We ran DFT (r2SCAN) on an O atom (bonded to 2 In and 2 Zn; 3.75 Å from the defect) at interstitial H (charge -1; as H on metal; nearest metals Ga at 1.6 Å, Zn at 1.8 Å, Zn at 2.9 Å, Ga at 3.1 Å and Zn at 3.5 Å) in amorphous InGaZnO4 (remark: not checked against measurements; a learned potential made the glass; usually not the lowest form at this charge; includes a lasting rearrangement of the glass; without the cell's charged background, about 0.2 eV higher per unit of positive charge; with the core hole its sign may differ) and found that its initial-state ΔBE(O 1s) vs. the O mean in the defect-free film is -0.33 eV and its O 1s BE shift (initial state only, same atom, defective minus pristine) is -0.25 eV.